According to DFT-LDA, tetragonal (P42/nmc) ZrO2 with Sc on 6.25% of the cation sites and V on 6.25% of the cation sites (stress-free, one quasi-random Zr28Sc2V2O64 cell) (remark: not checked against measurements; the cell is held, and may deform if free) has an ε∞ (mean) of 5.68.